Computed values

Calculations on potassium gold copper arsenide (K<sub>4</sub>AuCuAs<sub>2</sub>) (C2/m, monoclinic) with r2SCAN yield a mean distance from As to its 2 nearest neighbours of 2.420 Å.
Calculations on Fr<sub>2</sub>Sb<sub>2</sub>As (Fmmm, orthorhombic) with HSE06 yield a mean distance from As to its 2 nearest neighbours of 2.577 Å.